wurtzite GaN (P63mc), Re on Ga's site, charge +2, spin 1, about C3v symmetry, nucleus: Ga with 4 N at 1.92 to 2.02 Å, 3.25 Å from the atom with the most spin, mean of 6 alike by DD-PBE0 on HSE06 geometries (remark: the isotropic part lacks core polarization) -> A<sub>iso</sub>(⁶⁹Ga) 38.6 MHz, ⁶⁹Ga anisotropic hyperfine parameter b (A∥ = a + 2b) 3.39 MHz